DFT results

Formula  System  Method  Remark  Reaction energy from total electronic energies [eV]  Reaction Gibbs energy at 200 °C with all gaseous species at partial pressures of 1 bar [eV]  Reaction Gibbs energy at 300 °C with all gaseous species at partial pressures of 1 bar [eV]  Reaction Gibbs energy at 400 °C with all gaseous species at partial pressures of 1 bar [eV]
reaction Ru(acac)3(g) + 57/4 O2(g) → Ru(s) + 9 CO2(g) + 6 CO(g) + 21/2 H2O(g)  acac: acetylacetonate  RPBE//rev-vdW-DF2  this method missed its lab check, putting depositions too far uphill  -52.77  -60.20  -61.69  -63.18